* V_O at the 180° domain wall parallel to (010) in the polar orthorhombic Pca2₁ phase of HfO₂, with the tetragonal pattern kept and the polar layers in register, at +1% biaxial strain across the polar axis, charge +2, defect at (0.25, 0.75, 0.25) of the non-polar parent's cell, 3-fold O site, one defect per 53 Å² of wall, wall moving with oxygen staying in its cation tetrahedron: HSE06 on r²SCAN+rVV10 geometries (remark: not checked against measurements; the wall slides freely from some places; uncorrected for its images' field, which can attract the wall) overall energy barrier for the domain wall to pass the defect, easier direction 0.814 eV, ΔE_barrier for the DW to pass the defect, overall, harder direction 0.836 eV
* O_i at the 180° domain wall on (100) in o-phase Hf₀.₅Zr₀.₅O₂ (space group 29, Pca2₁), tetragonal order reversed, polar layers in registry, cation planes alternating along the c axis, q = -2 e, defect site (0, 0, 0.5) referred to the non-polar parent cell, 1 defect / 51 Å² of wall, O-through-cation-plane wall motion: LDA on r²SCAN+rVV10 geometries (remark: not checked against measurements; the extra O can hold its layer partly reversed; the wall slides freely from some places; a well on the path isn't counted; uncorrected for its images' field, which can attract the wall) overall energy barrier for the domain wall to pass the defect, easier direction 0.535 eV, ΔE_barrier for the DW to pass the defect, overall, harder direction 0.571 eV
* Mg in place of Zn paired with Mg in place of Zn at the 180° domain wall on (21-30) in wurtzite ZnO, an IDB* with a kink every 2½ cells, whose step moves those kinks, charge 0, defect at (0.333, 0.667, 0) and (-0.667, -0.333, 0) of the non-polar parent's cell, one defect per 89 Å² of wall: r²SCAN+rVV10 (remark: not checked against measurements) overall energy barrier for the domain wall to pass the defect, easier direction 0.523 eV, ΔE_barrier for the DW to pass the defect, overall, harder direction 0.523 eV, energy barrier for moving the defect-free domain wall over the same wall area 0.491 eV